DFT results

HSE predicts that a vanadium substitutional on Hf in monoclinic HfO$_2$ (#14) (charge -1, spin 1, about C1 symmetry, nucleus: O with 2 Hf at 2.02 to 2.08 Å and 1 V at 2.05 Å, 2.05 Å from the atom with the most spin) has a net p spin on the atom (in its PAW sphere) of 0.004 electrons.
HSE gives Sb on N's site in wurtzite AlN (P63mc) (charge +3, spin 3/2, about C3v symmetry, nucleus: N with 4 Al at 1.87 to 1.93 Å, 2.93 Å from the atom with the most spin, mean of 3 alike) (remark: the ground state is unsure) a net p spin on the atom (in its PAW sphere) of 0.094 electrons.